Computed values

* Al2SiTe (space group I-42d, tetragonal), point defect Ge_Al, 1 in 16: HSE computed HOMO-LUMO gap 0.000 eV
* beryllium oxide (space group Pm-3n, cubic), point defect N_O, 1 in 24: PBE0 computed HOMO-LUMO gap 3.658 eV, total spin moment ms of the cell 1 Bohr magnetons, max. atomic spin moment ms 0.504 Bohr magnetons
* ordered InP0.5As0.375Sb0.125 (space group Cm, monoclinic): LDA computed HOMO-LUMO gap 0.032 eV
* ordered InP0.375Sb0.625 (space group R3m, rhombohedral): AM05 computed HOMO-LUMO gap 0.000 eV